Calculated properties

* ordered W0.25Mo0.75O3 (space group Pm, #6), (001) plane strained biaxially by +1.5%: HSE06@PBE theoretical band gap E_g 3.19 eV
* KAg2TaS4 (space group I-42m, #121): PBE (remark: doubtful) orientationally averaged electronic relative permittivity ε_r,∞ 6.515, directionally averaged long-wavelength refractive index 2.553